Simulation summary

Within r²SCAN, Ir2PtZn8 (space group Cmmm) is found to have a volume of 14.9 Å³ per atom.
LiHf2VF11 (space group C2/m) was studied in r²SCAN+U, where its mean Bader charge (Li) equals 0.94 e, its mean Bader charge (Hf) equals 2.93 e, its mean Bader charge (V) equals 1.67 e and its mean Bader charge (F) equals -0.77 e.
Within r²SCAN+rVV10, SrYbI4 (space group P2/m) is found to have a field gradient Vzz (Sr) of 1.23 ×10²¹ V/m², a field gradient's asymmetry (Sr) of 0.82, a quadrupole coupling size (Sr) of 9.07 MHz, a highest NQR line (Sr) of 1.43 MHz, a field gradient Vzz (Yb) of 2.10 ×10²¹ V/m² and a field gradient's asymmetry (Yb) of 0.33.
NbRuRhGa (space group F-43m) was studied in r²SCAN, where its mean Bader basin volume (Nb) equals 12.5 Å³, its mean Bader basin volume (Ru) equals 17.4 Å³, its mean Bader basin volume (Rh) equals 17.0 Å³ and its mean Bader basin volume (Ga) equals 12.3 Å³.